DFT results

the aqueous cleavage of the Si-As bond of SiF3-AsH2 (a cluster model of arsenic-doped silicon) by water (+3 explicit H2O, pure H2O, associative) was studied in ωB97M-V/C-PCM//B3LYP-D4 (remark: this method missed its lab check; the change with temperature is unreliable), where its log10 of the Eyring rate per bond in s⁻¹ (80 °C, in pure water) equals 3.0 and its log10 of the Eyring rate per bond in s⁻¹ (160 °C, in pure water) equals 3.3.
Within PBE0-D3(BJ)/SMD//B3LYP-D4, Si-O bond breaking by HF2⁻(aq) in SiO2 modeled as a Si(OSiH3)(OH)2-OSiH3 cluster (extra explicit waters: 4, etchant: 1 M, mechanism: associative) (remark: this method missed its lab check; the change with temperature is unreliable) is found to have a log10 of the Eyring rate per bond in s⁻¹ (80 °C, 1 mol/L of etchant) of 4.0.
Within PBE0-D3(BJ)/SMD//B3LYP-D4, Si-O bond breaking by HF2⁻(aq) in SiO2 modeled as a Si(OH)2F-OSiH3 cluster (extra explicit waters: 2, etchant: 1 M, mechanism: associative) (remark: this method missed its lab check; the change with temperature is unreliable; rough, as its top isn't a saddle) is found to have a log10 of the Eyring rate per bond in s⁻¹ (80 °C, 1 mol/L of etchant) of 6.3.
Within LC-ωPBE-D3(BJ)/SMD//B3LYP-D4, the aqueous cleavage of the Si-N bond of Si(OSi(OH)3)(OH)2-NHSiH3 (a cluster model of nitride with silica on it) by HF with H3PO4 (3 additional explicit water molecules, 1 M preassociated etchant, associative pathway) (remark: this method missed its lab check; the change with temperature is unreliable; ωB97M-V's Si-N barriers are far below those from measured etch rates) is found to have a log10 of the Eyring rate per bond in s⁻¹ (80 °C, 1 mol/L of preassociated etchant) of 7.4 and a log10 of the Eyring rate per bond in s⁻¹ (160 °C, 1 mol/L of preassociated etchant) of 6.1.